First-principles data

With DFT (PBEsol), we obtain for Cs2AsP2 [C2/m] (remark: doubtful: the cell and its end members may not have kept one structure) an E_mix (ref. Cs2As3 and Cs2P3, both Fmmm) of 17.58 meV per atom.